Computed values

PBEsol ΔSCF on r2SCAN geometries run on wurtzite GaN, interstitial Pt (Pt(i)), charge 0, atom: N with 3 Ga at 1.87 to 1.96 Å and 1 Pt at 2.05 Å, 2.0 Å from the defect (remark: such values missed their lab check) finished: N 1s core-electron binding energy shift (ΔCEBE) relative to the pristine lattice = -0.58 eV
PBEsol ΔSCF on r2SCAN+rVV10 geometries run on α-cristobalite SiO2(101) surface with 4.9 F atoms per nm², N atom (bonded to 2 C and Si, and to Si of the surface) of intact adsorbed SiMe3(NMe2), surface coverage 0.61 nm⁻² (remark: not checked against measurements) finished: EB(N 1s) − EB(N 1s of N bonded to 2 C and one Si in SiMe3(NMe2) gas) = 2.01 eV
r2SCAN ΔSCF run on β-Si3N4 [P63/m], N self-interstitial (N(i)), charge -1, on the N site with 3 Si at 1.73 to 1.74 Å, atom: N with 3 Si at 1.67 to 1.74 Å, 2.3 Å from the defect (remark: such values missed their lab check) finished: nitrogen 1s core-electron binding energy minus its value at the same site in the defect-free lattice = -1.05 eV, ΔEB(N 1s) relative to the perfect-crystal N site average = -1.35 eV, initial-state contribution to the N 1s core-level shift relative to the same site in the perfect crystal = -1.06 eV, screening contribution to the N 1s binding-energy shift with respect to the corresponding site in the pristine crystal = 0.01 eV
r2SCAN ΔSCF on r2SCAN+rVV10 geometries run on bare CoSi2(111), ending in a Si-Co-Si trilayer, N atom (bonded to 2 C and Si, and to Si of the surface) of intact adsorbed SiH3(NEt2), coverage 0.91 per nm² (remark: not checked against measurements; at best metastable, as a reacted form is lower) finished: core-level N 1s binding-energy shift (relative to N bonded to 2 C and Si in gaseous SiH3(NEt2), after adding the adsorbate-free surface's work function) = 0.83 eV, initial-state part of the N 1s shift (relative to N bonded to 2 C and Si in gaseous SiH3(NEt2), after adding the adsorbate-free surface's work function) = 3.45 eV, final-state (screening) part of the N 1s shift (relative to N bonded to 2 C and Si in gaseous SiH3(NEt2), after adding the adsorbate-free surface's work function) = -2.62 eV
PBEsol ΔSCF on r2SCAN geometries run on diamond cubic Si [Fd-3m], interstitial C next to interstitial N, charge -1, atom: N with 3 Si at 1.71 to 1.78 Å, part of the defect (remark: such values missed their lab check; one k-point can split like atoms by about 0.3 eV) finished: ΔEB(N 1s) relative to N_Si (q = -1) = -0.61 eV
r2SCAN ΔSCF on r2SCAN+rVV10 geometries run on pristine W(110), N atom (in C6H15NSi; bonded to 2 C and Si, and to W of the surface) of reacted SiH3(NiPr2) (split into C6H16NSi (on W) and H (on W)), surface coverage 0.88 nm⁻² (remark: not checked against measurements; other products may be lower) finished: N 1s core-level shift (CLS) referenced to N coordinated by 2 C and Si in gas-phase SiH3(NiPr2), aligned to the vacuum level by adding the adsorbate-free surface's work function = -0.17 eV, initial-state part of the N 1s shift (relative to N bonded to 2 C and Si in gaseous SiH3(NiPr2), after adding the adsorbate-free surface's work function) = 2.43 eV, final-state (screening) part of the N 1s shift (relative to N bonded to 2 C and Si in gaseous SiH3(NiPr2), after adding the adsorbate-free surface's work function) = -2.60 eV
r2SCAN ΔSCF on r2SCAN+rVV10 geometries run on O(2×2)/Ru(0001) surface with hcp-site O at 1/4 ML coverage, N atom (bonded to 3 Si) of intact adsorbed trisilylamine, surface coverage 0.99 nm⁻² (remark: not checked against measurements; at best metastable, as a reacted form is lower) finished: nitrogen 1s core-electron binding energy shift (ΔCEBE) from N bonded to 3 Si in gaseous SiH3(NSi2H6), after addition of the work function of the surface without adsorbate = -0.72 eV, initial-state component of the N 1s XPS chemical shift with respect to N coordinated by 3 Si in gaseous SiH3(NSi2H6), after addition of the adsorbate-free substrate's work function = 1.50 eV, core-hole screening part of ΔEB(N 1s) relative to N coordinated by 3 Si in SiH3(NSi2H6)(g), with the adsorbate-free work function Φ added = -2.22 eV
r2SCAN ΔSCF on r2SCAN+rVV10 geometries run on p(2×1)-O/Mo(110) (0.5 ML, threefold hollow), N atom (in C2H6N; bonded to 2 C, and to 2 Mo of the surface) of reacted Ta(NMe2)5 (split into C8H24N4Ta (on Mo and O) and C2H6N (on Mo)), surface coverage 0.89 nm⁻² (remark: not checked against measurements; other products may be lower) finished: N 1s BE shift (adsorbate-free surface WF added, ref. avg. of inequivalent N atoms bonded to 2 C and Ta in PDMAT gas) = 0.57 eV, initial-state part of the N 1s shift (relative to N bonded to 2 C and Ta in gaseous Ta(NMe2)5, the mean over its unlike such atoms, after adding the adsorbate-free surface's work function) = 2.75 eV, final-state (screening) part of the N 1s shift (relative to N bonded to 2 C and Ta in gaseous Ta(NMe2)5, the mean over its unlike such atoms, after adding the adsorbate-free surface's work function) = -2.18 eV
PBEsol ΔSCF on r2SCAN geometries run on Si2N2O [Cmc21], F on O's site next to a vacancy of Si, charge -3, atom: N with 2 Si at 1.61 Å, 1.9 Å from the defect (remark: such values missed their lab check) finished: N 1s core-electron binding energy shift (ΔCEBE) relative to the pristine lattice = -4.54 eV
HSE06 ΔSCF on r2SCAN geometries run on wurtzite AlN [P63mc], S on N's site next to interstitial N, charge 0, atom: N with 1 S at 1.67 Å and 3 Al at 1.80 to 2.10 Å, 1.7 Å from the defect (remark: such values missed their lab check; less sure, as charge may have moved towards the hole) finished: N 1s core-electron binding energy shift (ΔCEBE) relative to the pristine lattice = -0.11 eV
PBEsol ΔSCF on r2SCAN geometries run on orthorhombic Hf0.5Zr0.5O2 between TiN(111) electrodes with 5.6 more O per nm², N atom (bonded to 6 Ti at 2.08 to 2.15 Å; 3.0 Å from the defect's centre; 1.1 Å into the electrode from the electrode's outer plane that the polarization points away from) at an O vacancy (1.3 Å outside the electrode's outer plane that the polarization points away from) in a stack (remark: atoms' shifts narrowly missed their lab check; one small model of the interface; the oxide has a head-to-head domain wall) finished: N 1s BE shift vs. the same atom without the defect = -0.09 eV, N 1s core-level shift in the initial-state approximation, with respect to the same atom in the absence of the defect = -0.07 eV, final-state contribution to the N 1s core-level shift relative to the same atom without the defect = -0.02 eV
PBEsol ΔSCF on r2SCAN+rVV10 geometries run on pristine Ir(111), N atom (bonded to 2 C and Zr; one of 2 alike) of intact adsorbed Zr(NMe2)4, surface coverage 0.98 nm⁻² (remark: not checked against measurements) finished: N 1s core-level shift (CLS) referenced to N bonded to 2 C and Zr in a free Zr(NMe2)4 molecule, with the adsorbate-free substrate's work function added = 0.19 eV
RPBE ΔSCF on r2SCAN+rVV10 geometries run on clean C54 TiSi2(001) surface, N atom (in N2; bonded to N) of reacted N2O (split into N2 (on Ti) and O (on Si and Ti)), surface coverage 0.64 nm⁻² (remark: not checked against measurements; the thin slab distorts; the surface is metastable, as it has a lower form; other products may be lower) finished: N 1s binding energy shift relative to N bonded to N in gas-phase N2O, after adding the work function of the adsorbate-free surface = -5.87 eV
PBEsol ΔSCF on HSE06 geometries run on SiO2/GaN (polar faces), N atom (bonded to 1 H at 1.00 Å and 3 Ga at 1.95 to 1.96 Å; bonded to the added H; 6.2 Å into the GaN from the interface at the N face (000-1) of GaN) at interstitial H (charge +1; 5.2 Å into the GaN from the interface at the N face (000-1) of GaN) in a stack (remark: atoms' shifts narrowly missed their lab check; one small model of the interface) finished: N 1s CLS vs. the mean BE in the defect-free GaN interior = 1.03 eV, initial-state contribution to the N 1s core-level shift relative to the mean line position inside defect-free GaN = 0.67 eV, N 1s core-level shift due to final-state screening, measured from the interior average of the GaN with the defect absent = 0.36 eV
r2SCAN ΔSCF on r2SCAN+rVV10 geometries run on hydroxylated m-HfO2(-111) slab with 2.3 singly coordinated and 2.3 bridge-bonded OH groups per nm² of surface, N atom (bonded to 2 C and Zr, and to Hf of the surface; one of 2 alike) of intact adsorbed Zr(NMe2)4, surface coverage 0.76 nm⁻² (remark: not checked against measurements; at best metastable, as a reacted form is lower) finished: change in N 1s binding energy from that of N bonded to 2 C and Zr in tetrakis(dimethylamino)zirconium vapour = -0.09 eV, N 1s core-level shift excluding final-state screening (vs. N coordinated to 2 C and one Zr in Zr(NMe2)4 gas) = 1.03 eV, final-state (screening) part of the N 1s shift (relative to N bonded to 2 C and Zr in gaseous Zr(NMe2)4) = -1.12 eV
r2SCAN ΔSCF on HSE06 geometries run on pseudomorphic Al0.25Ga0.75N on GaN(0001), N atom (bonded to 1 Al at 1.90 Å and 3 Ga at 1.96 Å; 6.1 Å into the Al0.25Ga0.75N from the interface at the Ga face (0001) of GaN) in a stack (remark: atoms' shifts narrowly missed their lab check; one small model of the interface; the alloy is an ordered stand-in; includes this model's interface dipole) finished: N 1s BE shift (reference: mean peak position inside the GaN) = -0.03 eV